{"compound": "(0001)-oriented wurtzite Al0.67Sc0.33N between shorted (110)-oriented molybdenum electrodes", "system": "8 cation planes thick, ordered alloy with zigzag chains of the rarer cation, bcc Mo strained to fit the film, abrupt single-domain model, polarized from bottom to top, with one N moved from the film's outermost layer into the electrode at the top interface, one per 83 Å², neutral cell, planes counted from the interface that the polarization points away from", "method": "r2SCAN+rVV10", "remark": "not checked against measurements", "average Bader charge of the cations in cation plane 1 [e]": 2.18, "average Bader charge of the cations in cation plane 2 [e]": 2.23, "average Bader charge of the cations in cation plane 3 [e]": 2.23, "average Bader charge of the cations in cation plane 4 [e]": 2.23, "average Bader charge of the cations in cation plane 5 [e]": 2.23, "average Bader charge of the cations in cation plane 6 [e]": 2.23}